{"formula": "tetragonal TiAlN2", "sg": "No. 141", "case": "P bound to the Al vacancy, P neighboring 3 N, after a single Ti hop from its own site to one normally held by Al", "xc": "r2SCAN", "ħω_min of the three P normal modes (frozen host) [meV]": 45, "ħω_2 of P in the frozen host (ω_1 ≤ ω_2 ≤ ω_3) [meV]": 49, "vibrational quantum hν of P in a rigid host (stiffest of three modes) [meV]": 51}